## adsorbate-free AlAs(110), reaction GeH4(g) → GeH3* + H* (dissociative adsorption; GeH3 goes to the Al atom and H to the As atom) at two bonded surface atoms (bare Al and bare As), lateral cell size 1.36 nm²
r2SCAN+rVV10 results
remark: this method missed its lab check on barriers
E_act (adsorbed reactants → TS): 1.07 eV
TS energy relative to isolated reactants: 0.61 eV
activation energy of the backward reaction: 0.63 eV

## hydroxylated (101) face of α-cristobalite SiO2 with 4.9 OH nm⁻² present as single silanols, band of the skeletal bend at CH bonded to two C and Hf (mixed with the bend of CH bonded to two C and Hf; skeletal bend at Hf bonded to five C and three O; the higher in wavenumber of 2 such; 2 modes per cell) at the reacting site before the step O-Hf(C5H5)(OH)2* + H2O → O-Hf(OH)3* + CpH (earlier: HfCp(NMe2)3 binds at O-H and loses NMe2 as HNMe2, then H2O replaces the grafted group's NMe2 with OH, releasing HNMe2 (twice)), A_cell = 1.6 nm²
rev-vdW-DF2 results
remark: not checked against measurements
surface-normal component of the infrared intensity per cell: 0.3 km/mol

## Mn_Si at the (101) twin boundary of MnP-type NiSi, substitutional at the most compressed Si site, one solute per 1.01 nm²
DFT-r2SCAN results
remark: not checked against measurements
segregation energy relative to a substitutional site in bulk NiSi (negative = favorable segregation): -0.20 eV

## Ir [Fm-3m, No. 225], suspended (111)-oriented film, 5.12 nm in thickness,, number of atomic layers: 23, T: 300 K, transport axis: [10-1]
PBEsol on rescaled r2SCAN geometries results
remark: not checked against measurements
ballistic conductance per unit width at E − EF = -0.2 eV: 117 G₀/nm
ballistic conductance per unit width at E − EF = -0.1 eV: 115 G₀/nm
ballistic conductance per unit width at E − EF = +0.1 eV: 114 G₀/nm
ballistic conductance per unit width at E − EF = +0.2 eV: 114 G₀/nm

## reaction Cu(hfac)2(g) + 7/3 Al(CH3)3(g) → CuAl2(s) + 1/3 Al(hfac)(CH3)2(g) + CF2CCHCCF(g) + 19/3 CH3F(g) + 10/3 CO(g) + 2/3 HF(g), hfac: hexafluoroacetylacetonate
r2SCAN+rVV10//rev-vdW-DF2 results
remark: this method missed its lab check, putting depositions too far uphill
electronic reaction energy ΔEr: 7.54 eV
ΔrG at 200 °C, pi = 1 bar for every gas: 1.30 eV
ΔrG at 300 °C, pi = 1 bar for every gas: 0.05 eV
ΔrG at 400 °C, pi = 1 bar for every gas: -1.16 eV

## monoclinic ZrO2, space group P21/c, with La on 6.25% and Ta on 6.25% of cation sites, in-plane lattice fixed to the polar phase's (001) plane at +2% biaxial strain, most stable orientation of this phase, one Zr28La2Ta2O64 special quasirandom structure
r2SCAN+rVV10 results
remark: not checked against measurements
film energy relative to the polar orthorhombic phase (Pca2_1) film: -46.4 meV per formula unit

## β-Si3N4(0001) with 6.0 F and 6.0 NH per nm², etch step (*N)2(*NH)SiF + HF(g) + NH3(g) → (*N)(*NH)SiF2 + *NH + NH3(g) (HF breaking the Si-N back bond (to *N), with NH3 as the proton's relay), 1.50 nm² cell
RPBE//r2SCAN+rVV10 results
remark: not checked against measurements
co-adsorption energy of the two reactant molecules (negative if bound): -0.55 eV

## Si on C's site near the interface of nitrided SiO2 on the polar faces of 4H-SiC, 6.4 Å into the 4H-SiC from interface 1, the Si face, (0001), of 4H-SiC against nitrided SiO2, at a site bonded to 4 Si
DFT-r2SCAN results
remark: one site in one model; one charge is only metastable; the same calculation in HSE06 missed its lab check
position of the +2/+1 charge transition level relative to the valence-band maximum of 4H-SiC: -0.27 eV